Relaxed structures from a DFT study of Sc on Al's site in Al7BN8 (Cm)

They can include metastable forms and reference structures, such as a clean host or a free molecule. Learned potentials proposed many of the starting structures, and made any amorphous part.

A periodic cell (Al41B6N48Sc, charge -1, atomic moments summing to 0.5 μB), relaxed in r2SCAN with forces of up to 0.37 eV/Å left:
96
Lattice="9.7657 0 0.0055 4.8829 -9.1373 0.0027 -0.0177 0 -10.5579" pbc="T T T"
Al 4.95 -6.092 -10.534
N 12.843 -6.091 -10.543
N 8.006 -3.033 -10.543
Al 9.878 -3.039 -10.548
N 5.489 -4.558 -9.651
Al 7.39 -4.567 -9.651
N 5.375 -7.636 -9.628
N 10.3 -7.592 -9.641
Al 12.217 -7.584 -9.642
Al 2.469 -4.602 -9.646
N 10.36 -4.58 -9.648
N 5.493 -1.558 -9.635
Al 7.366 -1.552 -9.646
Al 2.486 -1.526 -9.648
N 10.368 -1.492 -9.641
Sc 7.473 -7.57 -9.542
Al 4.961 -4.573 -7.867
Al 9.781 -4.572 -7.878
Al 4.934 -1.506 -7.861
Al 9.828 -1.531 -7.859
Al 4.917 -7.605 -7.839
Al 9.803 -7.606 -7.818
N 12.763 -7.478 -7.793
N 3.033 -4.706 -7.809
N 7.881 -4.329 -7.771
N 7.916 -1.597 -7.823
N 3.026 -1.437 -7.803
N 7.933 -7.858 -7.53
Al 12.248 -9.128 -6.979
N 5.548 -6.09 -7.008
Al 7.413 -6.074 -7.033
N 10.585 -6.079 -7.008
B 12.21 -6.086 -6.999
Al 2.486 -3.067 -6.991
N 10.411 -3.055 -7.015
N 5.68 -3.025 -7.024
B 7.334 -2.999 -7.007
N 0.798 -0.009 -6.994
N 5.531 -0.001 -6.986
B 2.44 -0.014 -6.909
N 7.85 -2.986 -5.461
N 12.755 -6.098 -5.406
N 12.882 -9.12 -5.25
Al 4.887 -6.089 -5.293
N 8.005 -6.057 -5.262
Al 9.88 -6.071 -5.259
Al 9.748 -3.051 -5.296
N 3.13 -3.048 -5.267
Al 5.001 -3.035 -5.272
Al 0.105 -0.005 -5.254
N 2.956 -0.042 -5.316
Al 4.856 -0.004 -5.272
N 5.484 -7.589 -4.365
Al 7.361 -7.564 -4.388
N 10.35 -7.629 -4.36
Al 12.236 -7.633 -4.373
N 5.494 -4.587 -4.381
Al 2.519 -4.545 -4.383
Al 7.383 -4.521 -4.428
N 10.426 -4.536 -4.394
Al 2.465 -1.59 -4.352
N 10.347 -1.558 -4.351
N 5.492 -1.498 -4.356
Al 7.372 -1.48 -4.366
N 8.02 -4.349 -2.743
Al 4.914 -7.649 -2.603
Al 9.82 -7.58 -2.579
Al 4.995 -4.557 -2.594
Al 9.835 -4.517 -2.63
Al 4.951 -1.538 -2.584
Al 9.814 -1.52 -2.575
N 12.78 -7.715 -2.53
N 7.878 -7.511 -2.522
N 3.066 -4.45 -2.532
N 3.038 -1.681 -2.537
N 7.901 -1.314 -2.51
N 10.574 -9.119 -1.757
B 12.21 -9.124 -1.744
B 7.231 -6.342 -1.653
N 5.686 -6.137 -1.749
N 10.406 -6.055 -1.747
Al 12.246 -6.071 -1.718
B 2.469 -3.047 -1.721
N 5.548 -3.04 -1.715
Al 7.397 -2.987 -1.729
N 10.622 -3.03 -1.734
Al 2.485 -0.059 -1.72
N 0.645 -0.004 -1.723
N 7.867 -5.98 -0.357
N 12.72 -9.128 -0.126
N 2.996 -3.074 -0.122
Al 14.622 -9.136 0.006
Al 9.74 -6.057 -0.022
Al 4.894 -3.053 0
N 3.188 -0.115 -0.046
Al 5.036 -0.029 0

A periodic cell (Al41B6N48Sc, charge +3, net moment 1 μB), relaxed in HSE06 with forces of up to 0.19 eV/Å left:
96
Lattice="9.7657 0 0.0055 4.8829 -9.1373 0.0027 -0.0177 0 -10.5579" pbc="T T T"
Al 9.889 -3.086 -10.55
Al 9.885 -6.156 -10.454
N 8.01 -3.108 -10.541
Al 2.511 -1.671 -9.777
N 10.54 -7.668 -9.682
Al 12.381 -7.635 -9.702
Al 2.519 -4.658 -9.654
Al 7.346 -1.575 -9.669
N 10.412 -1.504 -9.658
N 5.326 -7.696 -9.606
N 8.165 -6.19 -9.567
N 5.52 -4.586 -9.647
N 10.411 -4.59 -9.606
N 5.46 -1.596 -9.64
Al 7.358 -4.446 -9.466
Sc 7.156 -8.333 -9.026
N 8.314 -6.768 -8.312
Al 10.116 -7.481 -7.928
Al 4.953 -4.538 -7.867
Al 4.964 -1.472 -7.863
Al 9.795 -1.541 -7.901
Al 4.818 -7.528 -7.818
N 12.737 -7.449 -7.772
N 3.063 -4.682 -7.81
Al 9.832 -4.503 -7.839
N 7.898 -1.558 -7.818
N 2.991 -1.321 -7.79
N 7.906 -4.188 -7.694
N 5.772 -9.132 -7.042
N 10.353 -9.056 -7.021
Al 12.216 -9.104 -6.976
N 5.559 -6.072 -7.015
N 10.649 -5.988 -6.98
B 12.23 -6.031 -6.959
Al 7.368 -5.808 -6.977
Al 2.485 -3.098 -6.974
N 5.681 -2.99 -7.013
N 10.428 -2.991 -6.989
B 7.337 -2.943 -6.969
B 2.301 -0.449 -6.728
N 12.746 -6.078 -5.405
N 7.845 -2.986 -5.385
N 2.939 -0.077 -5.429
N 12.865 -9.125 -5.265
Al 4.869 -6.071 -5.285
N 8.004 -6.096 -5.306
Al 9.887 -6.077 -5.264
N 3.115 -3.05 -5.264
Al 4.993 -3.029 -5.262
Al 9.742 -3.025 -5.273
Al 4.871 0.001 -5.291
Al 4.955 -9.135 -5.238
Al 7.336 -7.602 -4.466
N 5.476 -7.588 -4.393
N 10.337 -7.631 -4.371
Al 12.23 -7.634 -4.377
N 5.495 -4.583 -4.379
Al 7.368 -4.563 -4.428
Al 2.467 -4.544 -4.381
N 10.347 -4.535 -4.356
N 5.465 -1.483 -4.368
N 10.367 -1.533 -4.362
Al 2.468 -1.622 -4.302
Al 7.346 -1.471 -4.35
Al 4.912 -7.667 -2.616
Al 9.834 -7.61 -2.587
N 7.877 -7.459 -2.59
N 7.882 -4.781 -2.564
Al 9.833 -4.612 -2.579
Al 4.92 -4.549 -2.612
Al 4.942 -1.548 -2.586
Al 9.822 -1.534 -2.584
N 12.773 -7.76 -2.537
N 3.008 -4.462 -2.547
N 3.023 -1.678 -2.505
N 7.905 -1.423 -2.524
B 7.204 -6.12 -2.237
N 5.756 -6.117 -1.809
B 2.449 -3.1 -1.753
N 5.69 -0.016 -1.765
N 10.371 -6.11 -1.668
Al 12.241 -6.113 -1.712
N 5.54 -3.07 -1.739
Al 7.365 -3.08 -1.711
N 10.578 -3.072 -1.745
N 0.653 -0.009 -1.745
Al 2.481 -0.003 -1.705
B 7.321 -0.04 -1.745
N 3.011 -3.155 -0.175
N 7.86 -0.074 -0.182
Al 9.72 -0.057 -0.058
Al 5.063 -6.125 -0.005
N 12.954 -6.111 -0.021
Al 4.907 -3.097 -0.026
N 3.174 -0.099 0.003
Al 5.062 -0.034 0

A periodic cell (Al41B6N48Sc, charge +2), relaxed in HSE06:
96
Lattice="9.7657 0 0.0055 4.8829 -9.1373 0.0027 -0.0177 0 -10.5579" pbc="T T T"
N 8.01 -3.119 -10.54
Al 9.892 -3.096 -10.538
Al 9.826 -6.148 -10.415
N 10.552 -7.66 -9.675
Al 12.401 -7.625 -9.688
N 8.077 -6.247 -9.661
Al 2.5 -1.62 -9.741
Al 7.348 -1.59 -9.661
N 10.392 -1.514 -9.66
N 5.239 -7.697 -9.623
Al 2.514 -4.642 -9.644
N 5.52 -4.574 -9.65
N 10.417 -4.59 -9.591
N 5.468 -1.593 -9.632
Al 7.378 -4.497 -9.481
Sc 7.218 -8.062 -9.261
N 8.364 -6.777 -8.24
Al 10.097 -7.458 -7.918
Al 4.969 -4.543 -7.869
Al 4.956 -1.466 -7.858
Al 9.8 -1.548 -7.898
Al 4.846 -7.556 -7.816
N 12.761 -7.448 -7.751
N 3.082 -4.684 -7.804
Al 9.818 -4.539 -7.833
N 7.9 -1.557 -7.813
N 2.991 -1.349 -7.786
N 7.897 -4.187 -7.698
N 10.36 -9.052 -7.019
Al 12.219 -9.098 -6.974
N 5.574 -6.08 -7.017
N 10.694 -5.989 -6.956
Al 7.396 -5.83 -6.992
Al 2.483 -3.106 -6.979
N 5.682 -2.986 -7.009
N 10.422 -3.01 -6.989
B 7.333 -2.945 -6.976
N 0.873 -0.011 -7.033
B 12.249 -6.038 -6.944
B 2.301 -0.433 -6.77
N 12.766 -6.08 -5.381
N 7.847 -2.989 -5.382
N 2.939 -0.075 -5.446
Al 9.753 -9.133 -5.293
N 12.864 -9.128 -5.256
Al 4.882 -6.076 -5.288
N 8.012 -6.091 -5.299
Al 9.896 -6.078 -5.261
N 3.113 -3.058 -5.263
Al 4.991 -3.03 -5.265
Al 9.744 -3.033 -5.275
Al 0.074 -0.004 -5.244
Al 7.34 -7.604 -4.478
N 5.479 -7.594 -4.389
N 10.34 -7.632 -4.361
Al 12.235 -7.635 -4.368
N 5.496 -4.582 -4.375
Al 7.368 -4.564 -4.43
Al 2.472 -4.547 -4.371
N 5.463 -1.484 -4.368
N 10.365 -1.54 -4.359
N 10.35 -4.538 -4.344
Al 2.467 -1.62 -4.323
Al 7.345 -1.475 -4.349
Al 4.911 -7.669 -2.612
Al 9.83 -7.607 -2.576
N 7.871 -7.463 -2.599
N 7.876 -4.783 -2.563
Al 9.829 -4.616 -2.568
Al 4.916 -4.549 -2.608
Al 4.938 -1.549 -2.586
Al 9.821 -1.542 -2.582
N 12.773 -7.755 -2.528
N 3.005 -4.463 -2.534
N 3.021 -1.685 -2.527
N 7.904 -1.431 -2.524
B 7.2 -6.124 -2.238
N 5.752 -6.119 -1.81
N 5.695 -0.019 -1.77
Al 12.222 -6.111 -1.695
B 2.446 -3.097 -1.739
N 5.534 -3.068 -1.734
Al 7.362 -3.084 -1.703
N 10.575 -3.075 -1.739
N 0.652 -0.015 -1.742
Al 2.485 -0.022 -1.726
B 7.316 -0.045 -1.736
N 10.354 -6.11 -1.647
N 2.999 -3.125 -0.16
N 7.845 -0.082 -0.185
Al 9.704 -0.071 -0.053
Al 5.047 -6.11 0
N 12.943 -6.09 -0.018
Al 4.896 -3.085 -0.015
N 3.207 -0.128 -0.048
Al 5.084 -0.028 0.003

A periodic cell (Al41B6N48Sc, charge +1, net moment 1 μB), relaxed in HSE06:
96
Lattice="9.7657 0 0.0055 4.8829 -9.1373 0.0027 -0.0177 0 -10.5579" pbc="T T T"
Al 5.048 -0.031 -10.552
Al 5.056 -6.13 -10.543
N 8.008 -3.114 -10.545
Al 9.891 -3.099 -10.53
Al 9.815 -6.149 -10.425
N 10.553 -7.663 -9.685
Al 12.401 -7.628 -9.688
N 8.063 -6.224 -9.727
N 5.511 -4.571 -9.65
Al 2.497 -1.625 -9.727
Al 7.355 -1.586 -9.662
N 10.382 -1.529 -9.65
N 5.279 -7.701 -9.603
Al 2.518 -4.648 -9.637
N 10.421 -4.599 -9.594
N 5.479 -1.594 -9.643
Al 7.371 -4.493 -9.493
Sc 7.272 -8.089 -9.1
N 8.427 -6.656 -8.3
Al 10.098 -7.457 -7.925
Al 4.965 -4.549 -7.865
Al 9.794 -1.557 -7.876
Al 4.93 -1.472 -7.873
Al 4.838 -7.583 -7.808
N 12.75 -7.455 -7.754
N 3.079 -4.7 -7.792
Al 9.794 -4.572 -7.838
N 7.885 -1.565 -7.812
N 2.991 -1.412 -7.826
N 7.872 -4.178 -7.703
N 10.352 -9.058 -7.025
Al 12.213 -9.106 -6.972
N 5.577 -6.092 -7.021
Al 7.399 -5.837 -7.003
Al 2.475 -3.088 -6.992
N 5.67 -2.985 -7.01
N 10.407 -3.04 -6.991
B 7.318 -2.938 -6.989
N 0.788 -0.026 -7.026
N 10.698 -6 -6.946
B 12.251 -6.038 -6.946
B 2.348 -0.264 -6.871
N 12.773 -6.082 -5.376
N 7.842 -2.988 -5.379
N 2.942 -0.068 -5.414
Al 9.735 -9.128 -5.296
Al 4.887 -6.085 -5.29
N 8.014 -6.088 -5.304
Al 9.899 -6.081 -5.258
N 3.105 -3.056 -5.264
Al 4.98 -3.028 -5.268
Al 9.742 -3.036 -5.279
Al 0.073 -0.02 -5.258
N 12.853 -9.129 -5.249
Al 7.346 -7.613 -4.483
N 5.48 -7.602 -4.388
N 10.347 -7.632 -4.357
Al 12.238 -7.635 -4.365
N 5.495 -4.584 -4.379
Al 7.367 -4.564 -4.436
Al 2.473 -4.543 -4.375
N 5.459 -1.483 -4.368
N 10.357 -1.548 -4.353
N 10.351 -4.541 -4.341
Al 2.465 -1.597 -4.339
Al 7.341 -1.475 -4.348
Al 4.917 -7.673 -2.611
Al 9.833 -7.608 -2.576
N 7.876 -7.459 -2.594
N 7.879 -4.78 -2.567
Al 4.917 -4.554 -2.609
Al 9.833 -4.616 -2.568
Al 4.931 -1.548 -2.588
Al 9.826 -1.541 -2.577
N 12.778 -7.757 -2.524
N 3.008 -4.466 -2.537
N 3.015 -1.685 -2.52
N 7.906 -1.43 -2.521
B 7.205 -6.125 -2.235
N 5.755 -6.119 -1.811
N 5.696 -0.02 -1.766
N 10.365 -6.111 -1.652
Al 12.233 -6.112 -1.691
B 2.449 -3.091 -1.735
N 5.533 -3.07 -1.739
Al 7.362 -3.082 -1.705
N 10.573 -3.078 -1.735
N 0.655 -0.016 -1.736
Al 2.488 -0.013 -1.699
B 7.324 -0.044 -1.728
N 2.997 -3.128 -0.164
N 7.864 -0.078 -0.183
N 12.959 -6.096 -0.014
Al 4.893 -3.084 -0.017
N 3.196 -0.119 -0.019
Al 9.734 -0.063 -0.031

A periodic cell (Al41B6N48Sc), relaxed in HSE06:
96
Lattice="9.7657 0 0.0055 4.8829 -9.1373 0.0027 -0.0177 0 -10.5579" pbc="T T T"
Al 4.975 -6.087 -10.543
N 12.861 -6.095 -10.537
N 8.017 -3.022 -10.539
Al 9.892 -3.041 -10.536
Al 7.367 -4.506 -9.66
Al 2.492 -1.535 -9.655
N 5.395 -7.642 -9.633
Sc 7.455 -7.641 -9.625
N 10.3 -7.586 -9.628
Al 12.232 -7.581 -9.639
Al 2.484 -4.608 -9.644
N 10.373 -4.586 -9.631
N 5.483 -4.548 -9.638
N 5.502 -1.565 -9.628
Al 7.374 -1.554 -9.637
N 10.374 -1.492 -9.635
Al 4.956 -4.587 -7.856
Al 9.834 -4.562 -7.855
Al 4.954 -1.521 -7.856
Al 9.85 -1.533 -7.851
Al 4.923 -7.606 -7.843
Al 9.859 -7.636 -7.804
N 12.77 -7.488 -7.785
N 3.035 -4.71 -7.8
N 7.916 -4.455 -7.803
N 7.927 -1.658 -7.795
N 3.039 -1.404 -7.8
N 7.961 -7.775 -7.621
N 5.709 -9.134 -7.002
N 5.54 -6.098 -6.991
N 10.593 -6.086 -7.002
B 12.213 -6.094 -6.988
Al 2.501 -3.054 -6.988
N 5.712 -3.053 -7.016
N 10.426 -3.051 -6.995
B 7.335 -3.046 -6.996
N 5.553 -0.024 -6.978
Al 7.386 -0.015 -6.971
B 7.349 -9.123 -6.939
Al 7.381 -6.092 -6.94
N 12.743 -6.099 -5.401
N 7.859 -3.046 -5.416
N 2.972 -0.027 -5.361
Al 4.876 -6.096 -5.274
N 3.137 -3.057 -5.267
Al 9.759 -3.05 -5.283
Al 5.013 -3.049 -5.262
Al 0.135 -0.004 -5.251
Al 4.873 -0.013 -5.268
N 8.024 -0.003 -5.25
N 8.018 -6.082 -5.225
Al 9.895 -6.091 -5.246
Al 12.262 -7.652 -4.363
N 5.499 -7.59 -4.354
Al 7.381 -7.584 -4.352
N 10.379 -7.645 -4.358
N 5.49 -4.595 -4.36
Al 7.37 -4.588 -4.37
Al 2.499 -4.543 -4.374
N 10.385 -4.541 -4.361
Al 2.487 -1.583 -4.366
N 10.371 -1.559 -4.353
N 5.502 -1.508 -4.355
Al 7.382 -1.492 -4.367
Al 4.967 -7.623 -2.576
Al 9.839 -7.606 -2.58
Al 4.958 -4.553 -2.581
Al 9.84 -4.574 -2.588
Al 4.955 -1.542 -2.582
Al 9.841 -1.515 -2.575
N 12.811 -7.748 -2.517
N 7.925 -7.487 -2.514
N 7.921 -4.667 -2.548
N 3.042 -4.444 -2.527
N 3.036 -1.686 -2.539
N 7.925 -1.386 -2.52
N 5.724 -0.002 -1.754
N 5.71 -6.08 -1.738
N 10.438 -6.089 -1.736
Al 12.273 -6.094 -1.713
B 7.352 -6.04 -1.732
B 2.462 -3.061 -1.732
N 5.55 -3.044 -1.713
Al 7.39 -3.034 -1.704
N 10.598 -3.05 -1.735
N 0.666 -0.003 -1.716
Al 2.508 -0.031 -1.738
B 7.341 -0.002 -1.732
N 7.899 -5.973 -0.222
N 2.985 -3.078 -0.133
N 3.199 -0.128 -0.053
N 7.839 0.001 -0.127
Al 9.785 -6.056 -0.027
Al 4.883 -3.051 -0.001
Al 5.056 -0.033 0.001
Al 9.742 -0.006 -0.002

A periodic cell (Al41B6N48Sc, charge -1, net moment 1 μB), relaxed in HSE06 with forces of up to 0.11 eV/Å left:
96
Lattice="9.7657 0 0.0055 4.8829 -9.1373 0.0027 -0.0177 0 -10.5579" pbc="T T T"
Al 4.877 -3.057 -10.552
Al 5.033 -0.032 -10.552
Al 4.989 -6.088 -10.546
N 12.869 -6.094 -10.534
N 8.012 -3.045 -10.527
Al 9.886 -3.043 -10.531
Al 2.499 -1.518 -9.652
N 5.403 -7.639 -9.632
Sc 7.481 -7.565 -9.58
N 10.32 -7.598 -9.632
Al 12.24 -7.585 -9.635
Al 2.486 -4.607 -9.639
N 5.498 -4.552 -9.638
Al 7.405 -4.575 -9.626
N 10.377 -4.581 -9.63
N 5.504 -1.565 -9.627
Al 7.378 -1.564 -9.633
N 10.378 -1.494 -9.634
Al 4.974 -4.582 -7.857
Al 9.798 -4.576 -7.861
Al 4.948 -1.514 -7.853
Al 4.939 -7.61 -7.843
Al 9.818 -7.619 -7.815
N 12.781 -7.48 -7.779
N 3.044 -4.717 -7.796
N 7.926 -1.62 -7.794
Al 9.844 -1.54 -7.849
N 3.037 -1.438 -7.798
N 7.894 -4.328 -7.742
N 7.939 -7.873 -7.567
Al 12.263 -9.134 -6.968
N 5.558 -6.098 -7
Al 7.421 -6.093 -7.038
N 10.601 -6.087 -7
B 12.219 -6.095 -6.993
Al 2.497 -3.071 -6.988
N 10.422 -3.062 -6.994
N 5.7 -3.034 -7.008
B 7.34 -3.019 -6.989
N 0.814 -0.017 -6.994
N 5.547 -0.01 -6.981
B 2.465 -0.018 -6.926
N 12.753 -6.099 -5.398
N 7.856 -3.018 -5.396
Al 4.89 -6.096 -5.288
N 8.014 -6.079 -5.272
Al 9.888 -6.092 -5.255
N 3.129 -3.063 -5.259
Al 9.754 -3.053 -5.282
Al 5.005 -3.042 -5.262
N 2.968 -0.056 -5.337
Al 4.867 -0.01 -5.271
N 12.898 -9.136 -5.24
Al 0.127 -0.012 -5.249
N 5.498 -7.593 -4.364
Al 7.383 -7.585 -4.387
N 10.379 -7.642 -4.359
Al 12.261 -7.646 -4.36
Al 2.498 -4.55 -4.371
N 5.488 -4.591 -4.371
Al 7.37 -4.585 -4.406
N 10.386 -4.546 -4.36
Al 7.375 -1.487 -4.353
Al 2.481 -1.592 -4.348
N 10.365 -1.564 -4.344
N 5.495 -1.503 -4.348
Al 4.969 -7.624 -2.585
Al 9.836 -7.603 -2.58
N 7.924 -7.496 -2.555
N 7.918 -4.658 -2.591
Al 4.957 -4.553 -2.59
Al 9.835 -4.58 -2.588
Al 4.952 -1.541 -2.574
Al 9.839 -1.517 -2.567
N 12.813 -7.747 -2.516
N 3.041 -4.446 -2.525
N 3.033 -1.689 -2.524
N 7.924 -1.387 -2.507
N 5.698 -6.08 -1.759
B 7.353 -6.037 -1.772
N 5.724 -0.002 -1.751
N 10.435 -6.091 -1.725
Al 12.27 -6.095 -1.705
B 2.463 -3.059 -1.722
Al 7.392 -3.05 -1.698
N 10.595 -3.053 -1.73
N 5.55 -3.048 -1.713
N 0.667 -0.001 -1.717
Al 2.513 -0.015 -1.727
B 7.344 -0.006 -1.725
N 7.889 -5.966 -0.325
N 2.991 -3.076 -0.13
N 7.85 -0.005 -0.127
Al 9.754 -6.06 -0.004
N 3.201 -0.103 -0.043
Al 9.756 0 0.004

A periodic cell (Al41B6N48Sc, charge -2), relaxed in HSE06 with forces of up to 0.17 eV/Å left:
96
Lattice="9.7657 0 0.0055 4.8829 -9.1373 0.0027 -0.0177 0 -10.5579" pbc="T T T"
Al 4.867 -9.136 -10.552
Al 5.013 -6.085 -10.544
Al 9.715 -6.056 -10.52
N 12.888 -6.093 -10.528
Al 4.898 -3.062 -10.543
N 8.018 -3.07 -10.51
Al 9.89 -3.046 -10.523
Al 5.04 -0.027 -10.544
Al 2.507 -1.513 -9.651
N 5.415 -7.64 -9.632
N 10.349 -7.607 -9.634
Al 12.256 -7.585 -9.626
Sc 7.501 -7.531 -9.559
Al 2.503 -4.605 -9.63
N 5.517 -4.554 -9.633
Al 7.452 -4.644 -9.566
N 10.407 -4.567 -9.631
N 5.51 -1.563 -9.622
Al 7.385 -1.577 -9.623
N 10.384 -1.494 -9.633
Al 9.74 -4.616 -7.877
Al 4.969 -7.608 -7.838
Al 9.77 -7.565 -7.83
N 12.808 -7.465 -7.773
N 3.071 -4.717 -7.789
Al 5.007 -4.568 -7.85
N 7.923 -1.567 -7.787
Al 9.838 -1.552 -7.845
N 3.033 -1.468 -7.797
Al 4.941 -1.488 -7.848
N 7.861 -4.204 -7.687
N 7.907 -7.945 -7.554
Al 7.477 -6.074 -7.147
N 10.421 -9.111 -6.984
Al 12.255 -9.096 -6.963
N 5.588 -6.091 -7.006
N 10.641 -6.08 -6.988
B 12.239 -6.088 -6.992
Al 2.488 -3.091 -6.987
N 10.414 -3.083 -6.999
N 5.684 -2.994 -6.992
B 7.334 -2.96 -6.969
N 0.804 -0.038 -6.986
B 2.456 -0.054 -6.927
N 12.778 -6.093 -5.384
N 7.859 -2.982 -5.368
Al 9.752 -9.134 -5.272
Al 4.915 -6.09 -5.3
N 8.027 -6.074 -5.318
Al 9.898 -6.086 -5.264
N 3.124 -3.064 -5.251
Al 9.755 -3.053 -5.285
Al 5 -3.027 -5.256
N 2.972 -0.073 -5.326
N 12.895 -9.124 -5.229
Al 0.123 -0.014 -5.247
N 5.507 -7.593 -4.371
Al 7.394 -7.581 -4.425
N 10.387 -7.632 -4.353
Al 12.268 -7.633 -4.352
Al 2.504 -4.552 -4.364
N 5.497 -4.581 -4.376
Al 7.382 -4.58 -4.437
N 10.393 -4.545 -4.353
Al 2.482 -1.594 -4.337
N 10.366 -1.564 -4.337
N 5.493 -1.489 -4.339
Al 7.374 -1.471 -4.333
Al 4.976 -7.623 -2.591
Al 9.841 -7.596 -2.573
N 7.929 -7.504 -2.588
N 7.924 -4.655 -2.618
Al 4.966 -4.552 -2.595
Al 9.839 -4.586 -2.579
Al 4.958 -1.537 -2.565
Al 9.844 -1.518 -2.559
N 12.82 -7.745 -2.508
N 3.049 -4.445 -2.519
N 3.039 -1.69 -2.514
N 7.928 -1.387 -2.49
N 5.698 -6.081 -1.774
B 7.36 -6.043 -1.8
N 5.558 -9.136 -1.715
N 10.438 -6.09 -1.704
Al 12.273 -6.093 -1.69
B 2.474 -3.056 -1.712
Al 7.403 -3.068 -1.684
N 10.601 -3.052 -1.725
N 5.559 -3.048 -1.712
Al 2.522 -0.005 -1.726
N 5.731 0 -1.745
B 7.353 -0.011 -1.711
N 7.881 -5.978 -0.383
N 3.009 -3.073 -0.129
N 7.863 -0.011 -0.123
N 3.209 -0.093 -0.041

A periodic cell (Al41B6N48Sc, charge -3, net moment 1 μB), relaxed in HSE06 with forces of up to 0.19 eV/Å left:
96
Lattice="9.7657 0 0.0055 4.8829 -9.1373 0.0027 -0.0177 0 -10.5579" pbc="T T T"
Al 14.628 -9.136 -10.546
Al 9.732 -6.056 -10.543
Al 4.894 -3.064 -10.541
N 8.009 -3.077 -10.497
Al 9.881 -3.04 -10.521
Al 5.029 -0.034 -10.541
Al 12.255 -7.586 -9.664
Al 2.503 -4.603 -9.667
N 5.415 -7.637 -9.637
N 10.344 -7.607 -9.644
Sc 7.496 -7.518 -9.558
Al 7.455 -4.657 -9.558
N 5.519 -4.559 -9.635
N 10.402 -4.566 -9.64
N 5.503 -1.567 -9.611
Al 7.379 -1.584 -9.605
Al 2.502 -1.504 -9.633
N 10.378 -1.491 -9.622
Al 5.001 -4.571 -7.854
Al 9.742 -4.61 -7.883
Al 4.962 -7.604 -7.843
Al 9.772 -7.571 -7.837
N 12.802 -7.475 -7.819
N 3.067 -4.704 -7.835
N 7.921 -1.568 -7.769
N 3.03 -1.464 -7.778
Al 4.939 -1.491 -7.837
Al 9.835 -1.549 -7.835
N 7.864 -4.2 -7.679
N 7.911 -7.945 -7.555
Al 7.473 -6.073 -7.146
N 10.424 -9.111 -6.983
Al 12.259 -9.08 -6.955
N 5.585 -6.091 -7.003
N 10.625 -6.08 -7.014
B 12.244 -6.088 -7.033
Al 2.493 -3.106 -6.977
N 10.417 -3.082 -6.998
N 5.682 -2.997 -6.986
B 7.341 -2.956 -6.957
N 0.802 -0.034 -6.982
B 2.464 -0.057 -6.921
N 12.767 -6.092 -5.527
N 7.865 -2.977 -5.362
Al 9.764 -9.129 -5.264
Al 4.889 -6.091 -5.289
N 8.032 -6.074 -5.319
Al 9.912 -6.086 -5.269
Al 9.767 -3.057 -5.277
Al 4.993 -3.031 -5.25
N 2.979 -0.078 -5.325
N 12.889 -9.095 -5.214
N 3.119 -3.092 -5.235
Al 0.116 -0.011 -5.242
N 5.512 -7.598 -4.372
Al 7.397 -7.582 -4.421
N 10.399 -7.628 -4.355
N 5.502 -4.578 -4.377
Al 7.385 -4.58 -4.433
N 10.404 -4.548 -4.355
Al 12.303 -7.553 -4.309
Al 2.538 -4.63 -4.321
Al 2.486 -1.607 -4.331
N 10.368 -1.562 -4.335
N 5.494 -1.492 -4.336
Al 7.378 -1.457 -4.325
Al 4.937 -7.61 -2.595
Al 9.86 -7.601 -2.576
N 7.941 -7.498 -2.587
N 7.933 -4.665 -2.616
Al 4.929 -4.568 -2.598
Al 9.857 -4.581 -2.581
Al 4.953 -1.545 -2.56
Al 9.838 -1.512 -2.555
N 3.028 -4.314 -2.453
N 3.038 -1.648 -2.509
N 7.927 -1.429 -2.484
N 12.799 -7.879 -2.441
N 5.71 -6.083 -1.77
Al 12.309 -6.094 -1.801
B 7.371 -6.043 -1.804
N 5.555 -9.125 -1.714
Al 7.401 -9.122 -1.719
N 10.455 -6.09 -1.717
N 5.556 -3.061 -1.71
Al 7.399 -3.089 -1.679
B 2.481 -3.022 -1.698
N 10.588 -3.032 -1.714
N 5.717 -0.022 -1.734
B 7.358 -0.042 -1.697
N 7.897 -5.978 -0.387
N 3.006 -3.042 -0.105
N 7.86 -0.041 -0.099
Al 5.021 -6.085 0.003
N 12.9 -6.092 -0.022
N 3.197 -0.085 -0.028
